DFT results

r2SCAN with hybrid band edges predicts that amorphous Sr0.8Zr0.2O1.2 on GaN (remark: a learned potential made the glass; this method failed a lab check: barrier for electrons) has a conduction band offset (CBO, Sr$_{0.8}$Zr$_{0.2}$O$_{1.2}$ relative to GaN) of 1.367 eV.
r2SCAN+rVV10 gives WO$_3$(001) [P4/nmm] with an YAg(110) [Pm-3m] overlayer a minimum atom–atom distance between film and substrate of 2.15 angstrom and an interface dipole barrier of -2.64 eV.
r2SCAN+rVV10 with HSE06 band edges predicts that a HoMg(100) [Pm-3m] contact on CaGe$_2$O$_5$(010) [P-1] (remark: this method failed a lab check: a barrier's change between two metals on one substrate; 4f levels left out) has a Schottky barrier to the conduction band of 0.30 eV and a Schottky barrier to the valence band of 4.36 eV.
r2SCAN+rVV10 predicts that AlP(110) [F-43m] with a Ga$_2$Te$_5$(101) [I4/m] overlayer has an interface separation energy of 0.96 J m-2, a minimum atom–atom distance between film and substrate of 2.37 angstrom and an interface dipole barrier of -0.26 eV.
r2SCAN gives crystalline Cu on amorphous HfSiO4 with 7 O/nm² between them (remark: a learned potential made the glass; this method failed its lab check) an effective workfunction Φ$_{eff}$ of 6.098 eV.
HSE06 predicts that AlP(110) [F-43m] on a CuGaS$_2$(110) [I-42d] substrate has a valence band offset (AlP relative to CuGaS$_2$) of -0.09 eV.
r2SCAN+rVV10 predicts that HfO$_2$(101) [P4$_2$/nmc] with a WS$_2$(0001) [P6$_3$/mmc] overlayer has an interface separation energy of 0.36 J m-2, a minimum atom–atom distance between film and substrate of 2.97 angstrom and an interface dipole barrier of -0.08 eV.
a dielectric-dependent hybrid + SOC gives the β-Al$_{0.5}$In$_{0.25}$Ga$_{1.25}$O$_3$/β-Ga$_{1.25}$Al$_{0.75}$O$_3$ heterojunction, strained to β-Al$_{0.5}$In$_{0.25}$Ga$_{1.25}$O$_3$ (001) a conduction band offset (β-Ga1.25Al0.75O3 relative to β-Al0.5In0.25Ga1.25O3) of 0.418 eV, a calculated bandgap of β-Al$_{0.5}$In$_{0.25}$Ga$_{1.25}$O$_3$ of 5.105 eV and a calculated bandgap of β-Ga1.25Al0.75O3 of 5.611 eV.
r2SCAN+rVV10 predicts that P63/mmc Tc(10-11) on I-42m Cu2CdSnS4(103) (remark: this method failed a lab check: work of separation) has an interface separation energy of 3.29 J m-2.
a dielectric-dependent hybrid + SOC predicts that KTaO3/YAl0.25In0.75O3 on SrTiO3(001) (remark: this method failed a lab check: barrier for electrons) has a conduction band offset (YAl$_{0.25}$In$_{0.75}$O$_3$ relative to KTaO$_3$) of 1.913 eV.
a dielectric-dependent hybrid + SOC predicts that the BiInO$_3$/PbHfO$_3$ heterojunction, strained to PbHfO$_3$ (001) (remark: this method failed a lab check: barrier for electrons) has a conduction band offset (PbHfO$_3$ relative to BiInO$_3$) of 0.063 eV.
r2SCAN with hybrid band edges predicts that an a-Ge$_{0.9}$Hf$_{0.1}$O$_{1.22}$N$_{0.52}$ gate dielectric on 4H-SiC (remark: a learned potential made the glass; this method failed a lab check: barrier for electrons) has a conduction band offset (CBO, Ge$_{0.9}$Hf$_{0.1}$O$_{1.22}$N$_{0.52}$ relative to 4H-SiC) of -0.118 eV.
r2SCAN predicts that an Ir$_3$Al/a-ZrO$_2$ gate stack (remark: a learned potential made the glass) has a work function of the metal surface exposed by separating the interface of 4.670 eV and a rigid work of separation of 2.505 J m-2.
r2SCAN+rVV10 predicts that Ir(001) on GaN(11−20) (wurtzite structure) has an interface spacing of 1.67 angstrom.
r2SCAN+rVV10 with HSE06 band edges gives a PtCoO$_2$(0001) [R-3m] contact on SrCaSn(001) [Pnma] (remark: this method failed a lab check: a barrier's change between two metals on one substrate) a Schottky barrier to the conduction band of 0.41 eV and a Schottky barrier to the valence band of 0.20 eV.
r2SCAN+rVV10 with HSE06 band edges predicts that a Cr$_2$AlC(0001) [P6$_3$/mmc] contact on BaO$_2$(001) [I4/mmm] (remark: this method failed a lab check: a barrier's change between two metals on one substrate) has a Schottky barrier to the conduction band of 3.12 eV and a Schottky barrier to the valence band of 0.73 eV.
dielectric-dependent PBE0 gives an a-La$_{0.8}$Si$_{0.2}$O$_{1.6}$ gate dielectric on 4H-SiC (remark: a learned potential made the glass) a calculated dielectric film band gap (E$_g$) of 5.835 eV.
r2SCAN with hybrid band edges gives amorphous Ga0.8Zn0.2O1.4 on InP (remark: a learned potential made the glass; this method failed its lab check) a conduction band offset (CBO, Ga$_{0.8}$Zn$_{0.2}$O$_{1.4}$ relative to InP) of 0.401 eV and a valence band offset (VBO, hole barrier) of 2.91 eV.
r2SCAN+rVV10 gives Sn(100) [I4$_1$/amd] with a Sb$_2$Te(0001) [P-3m1] overlayer an interface separation energy of 0.52 J m-2, a minimum atom–atom distance between film and substrate of 3.06 angstrom and a contact potential difference Φ(Sb$_2$Te) − Φ(Sn) of 0.20 eV.
r2SCAN+rVV10 predicts that YAg(110) [Pm-3m] with a Pd$_4$Se(001) [P-42$_1$c] overlayer has an interface separation energy of 3.75 J m-2, a minimum atom–atom distance between film and substrate of 2.57 angstrom and a contact potential difference Φ(Pd$_4$Se) − Φ(YAg) of 1.38 eV.
r2SCAN+rVV10 with HSE06 band edges gives As$_2$O$_5$(100) [P2$_1$2$_1$2$_1$] on a MgGeAs$_2$(001) [I-42d] substrate a valence band offset (As$_2$O$_5$ relative to MgGeAs$_2$) of -3.26 eV and a conduction band offset (As$_2$O$_5$ relative to MgGeAs$_2$) of -0.98 eV.
r2SCAN+rVV10 gives WSi$_2$(110) [I4/mmm] with a PtTe$_2$(0001) [P-3m1] overlayer an interface separation energy of 1.26 J m-2, a minimum atom–atom distance between film and substrate of 2.66 angstrom and a contact potential difference Φ(PtTe$_2$) − Φ(WSi$_2$) of 0.15 eV.
r2SCAN predicts that a largely disordered Al$_3$Ta/a-HfO$_2$ gate stack, with 7 interfacial O atoms per nm² (remark: a learned potential made the glass) has a work function of the metal surface exposed by separating the interface of 4.783 eV.
r2SCAN+rVV10 with HSE06 band edges predicts that the interface between Co(0001) and Y$_2$SiO$_5$(−111) has a Schottky barrier to the conduction band of 3.03 eV.